Calculated properties

crystal; space group; system; functional; remark; result; lab value
rock-salt ScN; Fm-3m; neutral Sc vacancy, 32-atom cell, N-rich; PET-OMat-S (machine-learned potential); -; defect formation energy 5.0 eV; -
GeSb2SeTe3; -; Cl_Se in a sheet, 1 in 4; DFT-PBEsol; -; "lattice parameter a 4.195 angstrom; thickness between the outermost atoms 10.71 angstrom; average nearest-neighbor distance at the 3-coordinate dopant site 2.911 angstrom; relative change in area per atom 3.116 %"; -
W2B; I4/mcm; (101) slab, 5.4 Å film; DFT-PBEsol; -; "average nearest-neighbor distance 2.286 angstrom; slab thickness between the outermost nuclei 3.812 angstrom; smallest interatomic separation 2.267 angstrom"; -
rock salt AgCl; Fm-3m; (110) slab, 15.4 Å film; PET-OMAD-S (machine-learned potential); -; surface energy per unit area 0.4 J/m2; -
Ga2TeSe; P63mc; 2D slab, 3 layers; SCAN; doubtful; m_e* 0.16 mₑ; -
In4Se3S; Cm; 2D slab, 2 layers; PBE+D3(BJ); -; cleavage energy 0.3 J/m2; -
wurtzite BN; -; (11-20) slab, 7.6 Å film; non-SCC DFTB+LJ (tight binding); -; surface energy per unit area 1.5 J/m2; -
Sc2AlN3; P21/m; neutral O_i, 24-atom cell, from the pure elements; MACE-MPA-0 (machine-learned potential); -; defect formation energy -1.4 eV; -
ZnTe; -; -; DFT-PBE; -; theoretical band gap 1.1 eV; band gap = 2.25 eV (sphalerite, at Γ)
C; Fd-3m; (111) surface, 14.4 Å film, hydrogen-capped; DFT (LDA); -; electron affinity 1.0 eV; -
NaBaP; P-62m; (10-10) surface, 13.6 Å film; B3LYP; -; VBM depth below vacuum 2.8 eV; -
TiMoN2; P-6m2; (11-20) slab, 7.1 Å film; DFT-PBE; -; work function φ 4.0 eV; -
B2 GaCo; Pm-3m; (110) slab, 8.2 Å film; DFT-PBE; -; "average nearest-neighbor distance 2.457 angstrom; slab thickness between the outermost nuclei 6.488 angstrom; smallest interatomic separation 2.418 angstrom"; -
SrZrO2; R3m; (11-20) slab, 3.6 Å film; DFT-r2SCAN; -; surface energy per unit area 0.5 J/m2; -
H2CrO2; Cmc21; -; LDA+U; not the ground state; net magnetic moment μ 0.8 Bohr magnetons per atom; -
β-Bi2Ti4O11; -; neutral Ti_i, 34-atom cell; DFT-PBE; -; maximum host-atom displacement 2.331 angstrom; -
AlInAsSb; Pmm2; -; DFT-HSE06; doubtful: it includes the strain energy of another functional's geometry; energy relative to the composition-weighted average of In2AsSb and Al2AsSb in their P-4m2 forms 10.36 meV atom⁻¹; -
HfTiN; Pmn21; (100) slab, 4.7 Å film; DFT (LDA); -; work function φ 3.2 eV; -
GaAl3O6; Cm; neutral Va_Al (site 1 of 3), 30-atom cell, from the pure elements; MACE-MPA-0 (machine-learned potential); -; defect formation energy 12.2 eV; -
Ti2HgC2; P4mm; neutral C-on-Hg antisite, 40-atom cell, from the pure elements; DFT-r2SCAN; -; defect formation energy 2.7 eV; -
TiS2; P-3m1; 2D slab, 3 layers; PBE+D3(BJ); -; "average nearest-neighbor distance 2.410 angstrom; thickness between the outermost atoms 14.02 angstrom; average interlayer spacing 5.575 angstrom"; -
TiSiC2; P63mc; (10-10) slab, 8.4 Å film; DFT-PBE; -; electron affinity 4.4 eV; -
BiSbS3; Cm; sheet, 1 layer; PET-MAD-S 1.6+D3(BJ) (machine-learned potential); -; cleavage energy 0.3 J/m2; -
GaP; I-4m2; under +1.5% of biaxial strain in the (001) plane; DFT-PBEsol; -; "lattice parameter a 3.901 angstrom; c 5.362 angstrom"; -